| crystal | symmetry | functional | photon energy hν at the 10 per micron onset of direct absorption [eV] | α_dir(589 nm) [per μm] | η_max of an ideal 0.5 μm thick solar cell (direct transitions only) [%] |
|---|---|---|---|---|---|
| Cs2ZnMnF6 | Fm-3m | r2SCAN+U shifted to the HSE06 gap | 7.26 | 0.00 | 0.0 |